Relaxed structures from a DFT study of interstitial Be at the As core of the 90° Shockley partial in BAs (F-43m)

They can include metastable forms and reference structures, such as a clean host or a free molecule. Learned potentials proposed many of the starting structures, and made any amorphous part.

The defect in the dipole's cell (As288B288Be), relaxed in r2SCAN:
577
Lattice="16.5858 -16.6472 0.0114 18.557 16.6472 -0.0169 0 0 13.5337" pbc="T T T"
As 17.338 -14.205 0.042
B 19.248 -13.491 0.035
As 13.264 -11.468 0.027
As 19.15 -11.417 0.021
B 15.221 -10.751 0.026
B 21.068 -10.695 0.012
As 9.268 -8.691 0.022
As 15.192 -8.665 0.017
As 21.041 -8.638 0.006
B 11.242 -7.978 0.008
B 17.152 -7.968 0.014
As 17.178 -5.888 0.011
B 7.26 -5.167 0.016
B 13.257 -5.182 0.011
B 19.142 -5.195 0.005
B 24.938 -5.243 0.001
As 24.989 -3.191 0.002
As 7.196 -3.074 0.01
As 13.34 -3.091 0.009
As 19.229 -3.119 0.003
B 26.923 -2.568 0.032
B 3.229 -2.427 0.035
B 15.352 -2.418 0.008
As 15.569 -0.34 0.02
B 17.55 0.35 0.003
As 17.778 2.425 0.007
As 23.666 2.403 0.004
As 6.492 2.494 0.01
As 12.061 2.554 0.02
B 19.758 3.122 0.007
B 25.723 3.053 0.028
B 31.91 3.098 0.026
B 13.995 3.176 0.005
As 25.805 5.15 0.018
As 14.075 5.228 0.002
As 19.878 5.199 0.006
B 27.809 5.825 0.017
B 16.017 5.902 0
B 21.858 5.885 0.009
As 16.055 7.964 0
As 21.901 7.97 0.008
B 12.195 8.638 0.001
B 17.997 8.658 0.004
B 23.871 8.659 0.011
As 12.194 10.678 0.01
As 17.985 10.729 0.007
As 23.861 10.757 0.008
B 14.127 11.348 0.016
B 19.923 11.432 0.009
As 19.851 13.509 0.015
B 15.974 14.163 0.028
As 30.686 -3.264 0.051
As 27.143 -0.549 0.078
As 32.398 -0.393 0.064
As 3.01 -0.333 0.083
B 1.023 0.354 0.063
B 6.748 0.398 0.084
As 29.955 2.317 0.077
B 30.466 0.27 0.24
B 11.603 0.569 0.296
B 9.949 0.565 0.995
As 9.321 2.544 1.528
As 10.306 -3.008 1.593
As 24.217 -0.388 1.649
B 7.363 5.976 1.641
As 14.41 -14.224 1.729
B 16.337 -13.504 1.727
As 16.23 -11.429 1.716
As 22.038 -11.388 1.694
B 12.243 -10.797 1.717
B 18.167 -10.729 1.711
As 12.228 -8.681 1.705
As 18.133 -8.655 1.704
As 23.933 -8.637 1.671
B 8.285 -7.967 1.715
B 14.203 -7.976 1.71
B 20.076 -7.956 1.698
B 25.877 -7.992 1.684
As 25.882 -5.959 1.685
As 14.226 -5.878 1.708
As 20.096 -5.889 1.695
As 8.29 -5.84 1.702
B 27.813 -5.3 1.718
B 16.208 -5.196 1.705
B 22.046 -5.207 1.686
B 10.279 -5.129 1.655
As 27.819 -3.263 1.732
As 4.254 -3.099 1.727
As 16.293 -3.113 1.707
As 22.118 -3.138 1.683
B 29.729 -2.562 1.725
B 24.069 -2.474 1.684
B 6.209 -2.361 1.736
B 12.384 -2.357 1.685
B 18.28 -2.424 1.697
As 18.459 -0.346 1.702
B 33.295 0.341 1.742
B 14.689 0.362 1.726
B 20.44 0.35 1.683
As 26.712 2.303 1.721
As 14.891 2.44 1.699
As 20.708 2.422 1.7
As 3.647 2.46 1.718
B 28.858 2.961 1.724
B 16.848 3.124 1.699
B 22.73 3.101 1.707
B 5.524 3.201 1.693
B 11.174 3.305 1.682
As 28.812 5.103 1.708
As 16.96 5.198 1.694
As 22.834 5.185 1.705
As 11.201 5.311 1.686
B 13.14 5.931 1.691
B 18.919 5.893 1.697
B 24.837 5.85 1.718
As 13.162 7.969 1.692
As 18.966 7.969 1.697
As 24.867 7.964 1.707
B 15.099 8.64 1.699
B 20.923 8.667 1.699
As 15.092 10.689 1.705
As 20.916 10.75 1.701
B 17.011 11.409 1.703
B 22.87 11.46 1.702
As 16.947 13.479 1.712
B 18.856 14.197 1.71
As 18.66 16.291 1.728
As 29.493 -0.525 1.757
As 12.726 -0.282 1.767
B 26.209 0.258 1.76
B 3.982 0.38 1.784
As 6.042 -0.261 1.875
As 9.846 -0.234 3.029
B 9.404 -2.3 3.295
B 23.307 0.306 3.336
B 8.349 3.28 3.252
As 8.326 5.305 3.313
As 17.342 -14.202 3.418
B 19.25 -13.488 3.415
As 13.278 -11.453 3.408
As 19.148 -11.419 3.403
B 15.231 -10.745 3.406
B 21.069 -10.714 3.393
As 9.273 -8.687 3.403
As 15.198 -8.661 3.4
As 21.036 -8.655 3.388
B 11.244 -7.96 3.392
B 17.156 -7.968 3.396
B 22.968 -7.972 3.37
As 17.179 -5.889 3.393
As 22.975 -5.93 3.374
As 11.256 -5.839 3.373
B 24.918 -5.305 3.37
B 13.25 -5.164 3.401
B 19.14 -5.198 3.387
B 7.311 -5.108 3.403
As 24.935 -3.282 3.365
As 30.664 -3.225 3.404
As 13.31 -3.065 3.408
As 19.224 -3.124 3.384
As 7.303 -2.97 3.398
B 26.844 -2.6 3.433
B 3.216 -2.43 3.413
B 15.337 -2.41 3.405
B 21.185 -2.437 3.374
As 21.348 -0.36 3.368
As 32.357 -0.377 3.402
As 2.991 -0.336 3.433
As 15.544 -0.333 3.443
B 30.38 0.309 3.365
B 1.025 0.358 3.424
B 11.786 0.394 3.444
B 17.543 0.352 3.414
As 17.778 2.427 3.393
As 23.695 2.369 3.402
As 29.978 2.373 3.386
As 12.022 2.484 3.371
As 6.468 2.561 3.401
B 25.804 2.998 3.438
B 13.969 3.138 3.388
B 19.759 3.122 3.388
B 31.935 3.114 3.393
As 25.832 5.124 3.419
As 14.061 5.206 3.382
As 19.881 5.202 3.388
B 27.831 5.831 3.404
B 16.01 5.882 3.387
B 21.863 5.892 3.391
B 10.249 5.972 3.37
As 16.054 7.944 3.386
As 10.251 7.999 3.375
As 21.909 7.981 3.39
B 12.198 8.638 3.382
B 17.994 8.65 3.39
B 23.885 8.682 3.393
As 12.196 10.673 3.387
As 17.986 10.722 3.391
As 23.889 10.791 3.39
B 14.12 11.368 3.394
B 19.921 11.428 3.393
As 19.848 13.504 3.397
B 15.964 14.176 3.396
As 26.576 -0.59 3.624
B 6.925 0.565 3.699
B 8.569 0.557 4.405
As 24.261 -0.545 4.911
As 9.188 2.527 4.93
As 10.295 -3.006 5.043
B 24.03 -2.563 5.044
As 29.528 -0.414 4.988
B 7.367 5.96 5.029
As 14.419 -14.22 5.105
B 16.342 -13.507 5.104
As 16.228 -11.431 5.102
As 22.032 -11.382 5.094
B 12.273 -10.758 5.098
B 18.165 -10.733 5.097
As 12.246 -8.66 5.086
As 18.129 -8.659 5.09
As 23.932 -8.645 5.059
B 8.284 -7.962 5.093
B 14.214 -7.964 5.091
B 20.07 -7.966 5.081
B 25.872 -7.983 5.075
As 25.873 -5.952 5.075
As 14.236 -5.874 5.087
As 20.087 -5.902 5.078
As 8.29 -5.842 5.088
B 27.816 -5.315 5.086
B 16.216 -5.194 5.086
B 22.032 -5.231 5.067
B 10.274 -5.129 5.071
As 27.806 -3.287 5.093
As 22.087 -3.176 5.062
As 4.233 -3.115 5.097
As 16.306 -3.115 5.086
B 29.678 -2.519 5.063
B 6.169 -2.365 5.091
B 12.338 -2.351 5.122
B 18.293 -2.424 5.081
As 18.489 -0.348 5.089
B 20.465 0.348 5.069
B 27.556 0.295 5.148
B 33.279 0.34 5.097
B 3.854 0.375 5.142
B 14.57 0.368 5.148
As 26.978 2.343 5.116
As 14.876 2.439 5.09
As 20.709 2.422 5.074
As 3.635 2.465 5.102
B 16.844 3.119 5.083
B 22.718 3.099 5.068
B 28.972 3.071 5.083
B 5.522 3.218 5.098
B 11.125 3.179 5.059
As 11.173 5.241 5.059
As 16.958 5.194 5.081
As 22.835 5.185 5.078
As 28.871 5.164 5.093
B 13.119 5.897 5.072
B 18.918 5.889 5.08
B 24.837 5.857 5.09
As 13.15 7.947 5.071
As 18.965 7.966 5.081
As 24.867 7.967 5.082
B 15.092 8.625 5.074
B 20.921 8.663 5.082
As 15.088 10.678 5.07
As 20.912 10.745 5.083
B 17.007 11.408 5.08
B 22.863 11.45 5.082
As 16.946 13.482 5.081
B 18.859 14.198 5.088
As 18.665 16.294 5.097
As 5.804 -0.281 5.184
As 12.495 -0.259 5.243
As 8.676 -0.263 6.41
B 30.446 0.308 6.614
As 30.668 -3.251 6.73
B 9.144 -2.33 6.671
As 21.43 -0.369 6.724
B 23.466 0.309 6.702
As 30.028 2.343 6.748
As 23.713 2.381 6.72
B 8.345 3.261 6.663
As 8.317 5.291 6.717
B 10.245 5.952 6.748
B 14.119 11.351 6.747
As 17.325 -14.205 6.81
B 19.239 -13.495 6.805
As 13.27 -11.453 6.797
As 19.144 -11.421 6.791
B 15.224 -10.745 6.795
B 21.063 -10.701 6.782
As 9.272 -8.677 6.781
As 15.196 -8.658 6.787
As 21.034 -8.646 6.775
B 11.249 -7.968 6.776
B 17.155 -7.967 6.783
B 22.97 -7.961 6.756
As 11.27 -5.858 6.755
As 17.18 -5.886 6.78
As 22.981 -5.915 6.761
B 24.922 -5.267 6.768
B 7.262 -5.169 6.782
B 13.262 -5.178 6.779
B 19.144 -5.198 6.774
As 24.946 -3.225 6.761
As 7.197 -3.075 6.777
As 13.344 -3.087 6.778
As 19.232 -3.121 6.773
B 26.874 -2.633 6.785
B 3.227 -2.426 6.805
B 15.357 -2.416 6.778
B 21.205 -2.44 6.761
As 32.362 -0.396 6.77
As 15.575 -0.339 6.791
B 17.56 0.349 6.775
B 1.001 0.354 6.835
As 17.782 2.425 6.773
As 6.489 2.493 6.78
As 12.06 2.554 6.788
B 25.766 3.007 6.756
B 19.764 3.119 6.767
B 31.946 3.109 6.768
B 13.994 3.176 6.773
As 25.836 5.132 6.766
As 14.074 5.228 6.769
As 19.88 5.197 6.77
B 16.017 5.9 6.771
B 21.86 5.883 6.768
B 27.833 5.855 6.782
As 10.248 7.986 6.751
As 16.056 7.961 6.771
As 21.903 7.969 6.772
B 12.195 8.628 6.762
B 17.996 8.659 6.772
B 23.872 8.663 6.773
As 12.192 10.662 6.762
As 17.984 10.732 6.775
As 23.862 10.758 6.773
B 19.922 11.434 6.777
As 19.848 13.512 6.784
B 15.962 14.163 6.764
As 27.122 -0.622 6.926
As 2.998 -0.333 6.855
B 6.748 0.397 6.854
B 11.603 0.569 7.064
B 9.95 0.565 7.763
As 29.319 -0.639 7.952
As 9.321 2.544 8.296
As 23.929 -8.637 8.442
B 10.28 -5.129 8.423
As 10.307 -3.008 8.362
B 29.693 -2.61 8.392
As 24.25 -0.411 8.447
B 20.498 0.347 8.444
As 20.724 2.42 8.449
B 22.741 3.092 8.439
B 11.174 3.305 8.45
B 7.36 5.976 8.411
As 14.381 -14.234 8.497
B 16.317 -13.514 8.501
As 16.218 -11.437 8.488
As 22.036 -11.389 8.463
B 12.228 -10.782 8.484
B 18.16 -10.734 8.482
As 12.235 -8.674 8.474
As 18.13 -8.658 8.474
B 8.286 -7.967 8.48
B 14.204 -7.969 8.479
B 20.074 -7.957 8.469
B 25.87 -7.99 8.457
As 25.872 -5.956 8.46
As 14.231 -5.874 8.477
As 20.099 -5.889 8.467
As 8.291 -5.841 8.47
B 27.814 -5.345 8.475
B 16.212 -5.193 8.474
B 22.048 -5.205 8.458
As 27.807 -3.33 8.473
As 4.251 -3.099 8.495
As 16.301 -3.11 8.476
As 22.126 -3.14 8.461
B 24.075 -2.477 8.459
B 6.208 -2.363 8.504
B 12.385 -2.356 8.452
B 18.292 -2.423 8.468
As 12.727 -0.281 8.535
As 18.491 -0.349 8.463
B 26.174 0.249 8.512
B 33.201 0.329 8.497
B 14.69 0.362 8.492
As 26.613 2.275 8.482
As 14.893 2.441 8.466
As 3.64 2.459 8.487
Be 28.797 2.884 8.485
B 16.852 3.124 8.465
B 5.519 3.2 8.462
As 28.809 5.134 8.476
As 16.961 5.198 8.462
As 22.84 5.181 8.452
As 11.2 5.312 8.454
B 13.14 5.932 8.458
B 18.92 5.892 8.461
B 24.839 5.852 8.459
As 13.16 7.97 8.459
As 18.966 7.97 8.463
As 24.869 7.964 8.46
B 15.093 8.652 8.46
B 20.923 8.666 8.464
As 15.079 10.709 8.458
As 20.914 10.75 8.468
B 17.002 11.417 8.465
B 22.869 11.459 8.468
As 16.929 13.487 8.468
B 18.839 14.199 8.472
As 18.607 16.29 8.493
As 6.038 -0.263 8.643
B 3.974 0.379 8.553
B 29.026 0.052 9.715
As 9.847 -0.234 9.795
B 8.35 3.282 10.018
B 22.98 -7.949 10.141
As 22.999 -5.895 10.148
As 11.254 -5.842 10.142
B 9.404 -2.3 10.062
B 23.363 0.332 10.143
As 12.024 2.484 10.137
B 19.77 3.12 10.147
As 14.062 5.209 10.15
As 19.884 5.2 10.15
As 8.327 5.307 10.08
B 21.866 5.887 10.148
B 10.249 5.974 10.138
As 10.252 8.002 10.144
B 14.107 11.398 10.145
As 17.326 -14.204 10.191
B 19.241 -13.488 10.185
As 13.24 -11.488 10.176
As 19.147 -11.417 10.172
B 15.208 -10.767 10.179
B 21.071 -10.708 10.162
As 9.265 -8.687 10.181
As 15.187 -8.674 10.169
As 21.044 -8.643 10.157
B 11.237 -7.965 10.161
B 17.15 -7.974 10.166
As 17.18 -5.892 10.162
B 13.248 -5.166 10.168
B 19.144 -5.195 10.158
B 24.946 -5.237 10.152
B 7.311 -5.111 10.17
As 25.006 -3.178 10.153
As 30.644 -3.181 10.155
As 13.31 -3.066 10.175
As 19.236 -3.12 10.157
As 7.302 -2.972 10.166
B 26.957 -2.556 10.172
B 3.207 -2.43 10.179
B 15.338 -2.41 10.171
B 21.204 -2.427 10.151
As 27.11 -0.48 10.192
As 21.391 -0.352 10.15
As 32.301 -0.396 10.212
As 2.975 -0.337 10.196
As 15.551 -0.333 10.205
B 0.997 0.354 10.186
B 11.787 0.395 10.21
B 17.556 0.352 10.173
As 17.786 2.426 10.155
As 23.656 2.402 10.163
As 6.468 2.561 10.167
B 25.691 3.044 10.173
B 13.971 3.141 10.155
B 31.914 3.061 10.188
As 25.808 5.145 10.161
B 27.813 5.839 10.163
B 16.009 5.889 10.152
As 16.049 7.956 10.151
As 21.91 7.978 10.152
B 12.199 8.638 10.152
B 17.992 8.654 10.154
B 23.886 8.678 10.154
As 12.196 10.671 10.158
As 17.978 10.728 10.157
As 23.888 10.789 10.154
B 19.915 11.429 10.158
As 19.836 13.506 10.161
B 15.955 14.176 10.164
As 29.929 2.279 10.292
B 6.926 0.566 10.464
B 30.359 0.229 10.58
B 8.571 0.558 11.171
As 9.19 2.527 11.695
As 23.938 -8.637 11.826
B 20.077 -7.954 11.849
B 25.875 -7.972 11.842
As 20.103 -5.884 11.847
As 25.884 -5.935 11.846
B 22.055 -5.194 11.84
B 10.272 -5.13 11.838
As 22.138 -3.125 11.84
As 10.294 -3.007 11.81
B 24.097 -2.453 11.843
B 18.289 -2.424 11.846
As 24.289 -0.379 11.834
B 20.458 0.352 11.837
As 20.7 2.426 11.848
B 16.848 3.12 11.846
B 22.7 3.113 11.849
B 11.126 3.18 11.824
As 11.175 5.242 11.825
As 16.959 5.197 11.844
As 22.826 5.193 11.847
B 13.12 5.901 11.84
B 18.92 5.889 11.844
B 7.37 5.966 11.795
As 13.149 7.953 11.842
As 18.965 7.966 11.845
As 24.862 7.97 11.85
B 15.087 8.642 11.839
B 20.922 8.66 11.846
As 15.078 10.702 11.84
As 20.91 10.743 11.847
B 22.862 11.447 11.847
As 14.401 -14.24 11.891
B 16.329 -13.513 11.886
As 16.222 -11.437 11.87
As 22.035 -11.379 11.86
B 12.231 -10.809 11.87
B 18.163 -10.732 11.864
As 12.224 -8.689 11.852
As 18.132 -8.655 11.856
B 8.28 -7.964 11.865
B 14.199 -7.983 11.858
As 14.228 -5.885 11.853
As 8.288 -5.844 11.86
B 27.825 -5.304 11.859
B 16.21 -5.2 11.852
As 27.842 -3.276 11.879
As 4.231 -3.117 11.861
As 16.303 -3.118 11.852
B 29.747 -2.577 11.916
B 6.168 -2.366 11.856
B 12.337 -2.351 11.887
As 5.803 -0.281 11.945
As 18.487 -0.347 11.851
B 26.281 0.267 11.919
B 33.267 0.325 11.88
B 3.853 0.376 11.901
B 14.572 0.369 11.91
As 26.689 2.323 11.876
As 14.878 2.44 11.854
As 3.637 2.466 11.866
B 28.832 2.937 11.929
B 5.524 3.221 11.862
As 28.804 5.092 11.867
B 24.826 5.864 11.852
B 17.003 11.412 11.85
As 16.934 13.483 11.857
B 18.85 14.197 11.857
As 18.658 16.292 11.873
As 12.496 -0.259 12.008
As 29.62 -0.572 12.222
As 8.676 -0.263 13.174
B 9.143 -2.33 13.436
B 8.347 3.261 13.427
B 22.977 -7.95 13.52
As 11.267 -5.864 13.521
As 22.995 -5.899 13.527
B 21.197 -2.427 13.528
As 21.372 -0.35 13.524
B 23.346 0.336 13.501
As 8.319 5.292 13.481
B 10.248 5.953 13.513
As 10.252 7.987 13.515
